* C on O's site in a stack of amorphous Al2O3 between Ru(0001) electrodes, 1.3 Å from the electrode's outer plane at interface 1, at a site bonded to 2 Al + 1 Ru, 10.5×10¹³ per cm²: HSE06 hybrid DFT (remark: one site in one model; the defect moves or rebonds away from this site; run without spin; only its sign was checked against measurements) change in electron barrier height, ΔΦB,n (positive = higher EWF) -0.13 eV
* aqueous Si(SiH3)(SnH3)(OH)-H, before any attack on the bond shown by the dash: B3LYP-D4/C-PCM Si–H distance to the leaving group 1.486 Å
* CH2CCHCCH* dissociation to CH2CCHCC* + H* on the NiAl(110) surface exposing both Al and Ni: rev-vdW-DF2 (remark: this method missed its lab check) barrier height from the adsorbed reactant to the transition state 0.92 eV, transition-state energy relative to the gas-phase reactant -2.04 eV
* bare Ru(0001) substrate, ordered monolayer of the phosphonic acid C8H19O3P (R-PO(OH)2 → RPO3H* + ½ H2, R = octyl), packing density 3.97 molecules/nm², 1 per supercell: optB88-vdW on rev-vdW-DF2 geometries (remark: not checked against measurements; noisy by about 0.05 eV) Φ_bare 5.32 eV
* MoO(N(CH3)2) on Mo(111): rev-vdW-DF2 total net Bader charge summed over the adsorbate atoms -0.98 e, work function shift on adsorption at 1 adsorbate per 1.2 nm² -0.41 eV, maximum harmonic vibrational wavenumber of the adsorbate 2985 cm⁻¹
* ZnGaInO4 [#10], Ir_Ga defect, Ga and Zn ordered in rows, charge +3, spin 1/2, about Cs symmetry, nucleus: Ir with 5 O at 1.79 to 2.04 Å, part of the defect and with the most spin: PBEsol on HSE06 geometries (remark: transition-metal guests' couplings missed their lab check; much of the isotropic part may be the PAW potential's error; the PAW potential made test molecules' isotropic parts too large; the orbital term is left out, and may be large; the isotropic part lacks core polarization) isotropic ¹⁹³Ir hyperfine coupling a -42.2 MHz
* Ta in place of Al at the 180° domain wall on (11-20) in wurtzite AlN, the armchair inversion boundary, charge +2, one defect per 107 Å² of wall: r2SCAN+rVV10 distance from Ta to its nearest bonded neighbour at the lowest-energy domain-wall site 1.92 Å, q_Bader(Ta) at the most stable domain-wall site 2.54 e, shortest Ta bond length in the preferred domain 1.93 Å, QB(Ta), lower-energy domain 2.54 e
* β-Si3N4 [#176], Mg_Si defect, charge 0, spin 1, about Cs symmetry, nucleus: Si with 4 N at 1.72 to 1.73 Å, 4.12 Å from the atom with the most spin, mean of 3 alike: PBEsol on HSE06 geometries (remark: the isotropic part lacks core polarization) ²⁹Si isotropic hyperfine coupling constant 8.28 MHz, A_dip(²⁹Si) (A∥ = A_iso + 2A_dip) 0.04 MHz
* In2O3 (amorphous), O atom (bonded to 3 In; 2.99 Å from the defect) at interstitial H (charge -1; as a hydroxyl; nearest metals In at 2.6 Å, In at 2.7 Å, In at 2.7 Å, In at 3.2 Å and In at 3.2 Å): HSE06 on r2SCAN geometries (remark: such values missed their lab check; a learned potential made the glass; it may ionize in a larger cell; metals trap two of the electrons, and in HSE06 such forms are almost never as stable as charge +1; includes a lasting rearrangement of the glass) oxygen-17 quadrupolar coupling C_Q 3.71 MHz
* 4H-SiC, C_Si–Cl_C complex, 4H host, defect with charge +1 and Cs point-group symmetry: PBEsol at r2SCAN's lattice mean separation of the defect's carbon atom from 3 neighbouring carbon atoms 1.578 Å
* polar orthorhombic HfO2 with Ce substituting for 6.25% of the cations, coherent with the (001) plane of the polar phase at -3% biaxial strain, in its own most stable orientation, one SQS supercell (Hf30Ce2O64): DFT-LDA (remark: not checked against measurements) shortest lattice parameter of the pseudocubic cell 4.856 Å, pseudocubic lattice parameter bpc, with apc ≤ bpc ≤ cpc 5.044 Å, max(apc, bpc, cpc) 5.262 Å
* amorphous HfO2 with 6.7 OH per nm², F atom (bonded to Hf of the surface) of reacted ClF3 (split into ClF (with no bond to the surface) and 2 × F (on Hf)), coverage 0.84 per nm²: r2SCAN+rVV10 (remark: one small patch, and a learned potential made the glass; other products may be lower) bond length between adsorbate F and surface Hf 2.05 Å, height above the topmost non-hydrogen atom of the adsorbate-free surface -1.5 Å
* methyl-terminated amorphous SiO2 with residual OH (2.8 Si-CH3 and 1.4 OH per nm²), a model of SiOCH, reaction OH* + aniline → NHPh* + H2O, surface cell area 1.45 nm², p = 10 Pa: transition-state theory on rev-vdW-DF2//r2SCAN+rVV10 (remark: this method missed its lab check on sticking probabilities; one patch of a glass that a learned potential made; the slab may have a lower form; with estimated vibrations) Arrhenius activation energy at 250 °C, relative to the adsorbed state 1.66 eV, common logarithm of the forward reaction rate coefficient (per second, from the adsorbed state) at 250 °C -4.2, log10 of the reverse rate constant in s⁻¹ at 250 °C 3.4, log10 of the reaction probability at 250 °C -14.1
* O2_i molecule in a-In-Ga-Zn-O at an In:Ga:Zn atomic ratio of 10:1:1, site beside a cavity, triplet O2 when q = 0, metal-bonded through only one O, O–In bond length 2.43 Å: HISS (remark: a learned potential made the glass; not checked against measurements, and a related check on crystals missed; one site in one model) effective U of the defect 0.36 eV
* otherwise H-covered Si(110), band of the antisymmetric stretch of H bonded to two Si (one mode per cell) at the reacting site after the step SiH3* → SiH* + H2(g) (at two bonded surface atoms (Ge-SiH3 and Ge-H)), 1.3 nm² cell: GGA-PBEsol (remark: the product may have lower forms) harm. freq. 1594 cm⁻¹
* N2O adsorbed on bare θ-TaN(0001), ending in Ta, molecular adsorbate, areal density 1.12 nm⁻²: vdW-DF2 (remark: the same calculation in r2SCAN+rVV10 missed its lab check; the surface is metastable, as it has a lower form; at best metastable, as a reacted form is lower in r2SCAN+rVV10) Ead (negative values indicate attraction to the surface) -2.86 eV
* wz-Al0.75Sc0.25N with a cation-site La concentration of 16.7%, (0001) epitaxial film, +2% biaxial strain, alloy modeled by one Al28Sc12La8N48 SQS: r2SCAN+rVV10 crystallographic density 4.103 g cm⁻³, ω_eff,⊥ of the polar phonons (⊥ c) 466 cm⁻¹, effective polar phonon frequency along the c axis 398 cm⁻¹
* free-standing (110) film of 5 cation layers cut from zinc blende (F-43m) AlN, Miller indices referred to a 4.4 × 4.4 × 4.4 Å cell, clean surface: HSE06 on r2SCAN+rVV10 geometries (remark: this method missed its lab check; the k-mesh can miss a band edge) IP (bulk VBM, average of both sides) 7.04 eV
* a-InGaZnO (In:Ga:Zn = 1:1:2) with one O atom replaced by N, charge +1, as N bonded to an O, with O bonded to Ga at 1.86 Å, Ga at 2.19 Å, and N bonded to Ga at 1.93 Å, Zn at 1.96 Å, In at 2.24 Å: r2SCAN meta-GGA (remark: a learned potential made the glass) O–N bond distance 1.536 Å, largest harmonic vibrational wavenumber with only the defect atoms free to move 758 cm⁻¹, Bader partial charge on that oxygen -0.91 e, Bader partial charge on that nitrogen -0.90 e
* gaseous HfCl(NMe2)2, name: chlorobis(dimethylamido)hafnium: ωB97M-V without VV10//ωB97X-D3(BJ) total dipole moment 3.00 D
* bare monoclinic ZrO2(-111), ordered monolayer of the thiol C8H18S (R-SH → RS* + H*, R = octyl, H* on a surface anion), 4.51 molecules per nm², 2 per cell: BEEF-vdW on rev-vdW-DF2 geometries (remark: this kind of calculation missed its lab check; such changes were mostly too negative; protons moved, so the layer isn't quite the equation's product) vacuum level shift ΔE_vac on coating, excluding band bending -0.50 eV
* (2×1) Si0.5Ge0.5(100) with one hydrogen atom chemisorbed on each atom of the surface dimers, etch step (*Ge)(*GeH)(*Si)SiF + HF(g) → (*GeH)(*Si)SiF2 + *GeH (HF breaking the Si-Ge back bond), 1.22 nm² surface cell, reaction at Si breaking its 2.39 Å bond, initial-state bond distances 1.61 Å (F), 2.36 Å (Si), 2.39 Å (Ge) and 2.46 Å (Ge): r2SCAN+rVV10 (remark: one random arrangement of the alloy) ZPE correction to the activation energy from the adsorbed state -0.12 eV, ZPE correction to the transition-state energy relative to the separated reactants -0.06 eV, zero-point energy correction to the adsorption energy prior to reaction 0.06 eV, zero-point term in the energy of reaction, referenced to the separated reactants 0.01 eV
* a 4-layer stack of WSe2 in AbA CaC AbA BaB stacking, sites lettered from the bottom, anions in capitals: optB86b-vdW (remark: not checked against measurements) computed energy band gap 1.12 eV
* isolated system of one neutral tellurium atom and one neutral thallium atom, pair energy minus the sum of the isolated-atom energies, lowest state found: scalar-relativistic Hartree-Fock (remark: not checked against measurements; lacks spin-orbit coupling, which matters here) pair potential V(r) at r = 2 Å 4.590 eV, pair potential V(r) at r = 2.2 Å 1.086 eV, pair potential V(r) at r = 2.4 Å -0.394 eV